{"compound": "Ba2CaIn2O6", "space_group": "I4/mmm, no. 139", "method": "r²SCAN", "nearest neighbours (In–O) [Å]": 2.10, "nearest neighbours (Ca–O) [Å]": 2.55, "nearest neighbours (Ba–O) [Å]": 2.58}
{"compound": "phenakite-type LiGaSiO4", "method": "r²SCAN", "electron mass (in the ab plane) [m_e]": 0.50, "electron mass (along c) [m_e]": 0.49}
{"compound": "LaNiIrGa2", "space_group": "P4/nmm, no. 129", "method": "r²SCAN", "interband ε2 (0.5 eV)": 66, "interband ε2 (0.75 eV)": 47, "interband ε2 (1 eV)": 33, "interband ε2 (1.25 eV)": 23, "interband ε2 (1.5 eV)": 23, "interband ε2 (2 eV)": 24}
{"compound": "CuH", "space_group": "P63mc", "method": "r²SCAN", "bulk modulus [GPa]": 119, "experiment": "bulk modulus = 72.5 GPa (298 K, DAC XRD compression)"}